The S_O–Mg_Hf complex in monoclinic HfO2 [P2_1/c, monoclinic] (charge +2, on the O site with 3 Hf at 2.04 to 2.14 Å, atom: Mg with 5 O at 1.94 to 2.17 Å, 1 S at 2.34 Å and 2 Hf at 2.75 to 2.84 Å, part of the defect) was studied in HSE06 ΔSCF on r2SCAN geometries (remark: such values missed their lab check, which had only other elements; the frozen core may make Mg's shifts 10 to 20% too large), where its Mg 2p BE shift referenced to the magnesium-on-hafnium defect with charge -2 equals 0.04 eV.
The band of the rock of CH3 bonded to Si (mixed with the antisymmetric Si-C stretch of CH3 bonded to Si; the 3rd highest in wavenumber of 3 such; 2 modes per cell) at the reacting site before the step O-SiMe3* + Sn(NMe2)4 → O-Sn(NMe2)3* + SiMe3(NMe2) (earlier: SiMe3(NMe2) binds at O-H and loses NMe2 as HNMe2) on low-cristobalite SiO2(101) (single-silanol coverage: 4.9 nm⁻²) (A_cell = 1.6 nm²) was studied in r2SCAN+rVV10, where its contribution of the assigned motion to the band equals 70 %.